Calculated properties

* Mg at the coincidence interface of Mo(110) with β-Si3N4(0001), one solute atom per 1.05 nm², matched at 15:2 surface cells, rotated by 19.5°, Si3N4 strained by 3.6% and 1.5%: r2SCAN (remark: not checked against measurements; an idealized interface, with no sites tried inside the Si3N4) segregation energy at the most stable site, relative to a substitutional site in bulk Mo (negative = favorable segregation) -1.38 eV
* W at the Σ5 symmetric tilt grain boundary with [001] tilt axis and (310) GB plane in bcc Mo, substituting on the most compressed Mo site, one solute atom per 0.78 nm²: r2SCAN (remark: this method missed its lab check) dopant or impurity segregation energy, bulk Mo substitutional site as zero (negative if trapped) 0.02 eV
* Ru at the coincidence interface of Mo(110) with TiN(001), one solute atom per 0.84 nm², matched at 12:10 surface cells, rotated by 26.2°, TiN strained by -1.9% and -4.1%: r2SCAN (remark: not checked against measurements; an idealized interface, with no sites tried inside the TiN) segregation energy at the most stable site, relative to a substitutional site in bulk Mo (negative = favorable segregation) -0.84 eV
* Mo(110)/bcc-Ta(110) (coincidence interface, interfacial solute: Al), substituting on the most open Mo site, one solute atom per 0.63 nm², matched at 9:8 surface cells, rotated by 19.5°, Ta strained by 1.1% and 1.1%: r2SCAN (remark: not checked against measurements; an idealized interface, with no sites tried inside the Ta; an atom of the conductor has entered the other material) dopant or impurity segregation energy, bulk Mo substitutional site as zero (negative if trapped) 0.04 eV
* tungsten at the coincidence-lattice interface of molybdenum (110) with the oxygen-terminated (0001) face of α-quartz SiO$_{2}$, one solute atom per 1.19 nm², matched at 17:6 surface cells, rotated by 4.7°, SiO2 strained by -0.9% and -4.3%: PBEsol (remark: not checked against measurements; an idealized interface, with no sites tried inside the SiO2; the partner has distorted) segregation energy at the most stable site, relative to a substitutional site in bulk Mo (negative = favorable segregation) -0.01 eV
* Cl at the coincidence interface of Mo(110) with N-terminated wurtzite AlN(000-1), one solute atom per 0.84 nm², matched at 6:5 surface cells, rotated by 19.5°, AlN strained by 1.4% and -0.6%: RPBE (remark: not checked against measurements; an idealized interface, with no sites tried inside the AlN) segregation energy at the most stable site, relative to a substitutional site in bulk Mo (negative = favorable segregation) -2.57 eV
* Re at the Mo(110)/TaN(0001) coincidence interface with Ta-terminated WC-type TaN, one solute atom per 1.05 nm², matched at 15:14 surface cells, rotated by 0.4°, TaN strained by 1.4% and -0.7%: PBEsol (remark: not checked against measurements; an idealized interface, with no sites tried inside the TaN) segregation energy at the most stable site, relative to a substitutional site in bulk Mo (negative = favorable segregation) -0.27 eV
* Ta segregated to the coincidence interface between Mo(110) and Si-terminated 3C-SiC(111), one solute atom per 0.84 nm², matched at 6:5 surface cells, rotated by 19.5°, SiC strained by 2.3% and 0.2%: RPBE (remark: not checked against measurements; an idealized interface, with no sites tried inside the SiC) segregation energy at the most stable site, relative to a substitutional site in bulk Mo (negative = favorable segregation) -0.08 eV